DFT results

HfW [Pm-3m] (+2.4% biaxial strain in the (110) plane) was studied in DFT-LDA, where its lowest optical phonon frequency at Γ (imaginary shown as negative) equals 147.3 cm^-1. Within PET-MAD-S 1.6+D3(BJ) (machine-learned potential), Al4PAs2Sb [#8] is found to have an enthalpy of formation of -0.5 eV/atom. GeSi5N8 [#166] (biaxially strained by -3% in the (0001) plane, cell otherwise fixed) was studied in HSE06@PBE, where its theoretical Eg (direct) equals 4.110 eV. Within rSCAN, SnSi11 [Cm] (+3% biaxial strain in the (001) plane, other dimensions held) is found to have a theoretical E_gap of 0.4 eV. Cr2LiO4 [#227] was studied in DFT (PBEsol), where its max. atomic spin moment ms equals 2.424 μ_B. Within DFT (PBE), AlIn2PSb2 [#8] is found to have a minimum first-shell distance around P of 2.434 Å and a distance from phosphorus to the furthest atom in its first coordination sphere of 2.659 Å. TiHfO4 [#4] (-1% axial strain in the [100] direction) was studied in DFT (PBE), where its distance from titanium to the furthest atom in its first coordination sphere equals 2.242 Å and its average transverse strain equals 0.237 %. AlGeSiO6 [P2] (+1.6% biaxial strain in the (001) plane, other dimensions held) was studied in DFT (PBEsol), where its theoretical E_gap equals 0.0 eV.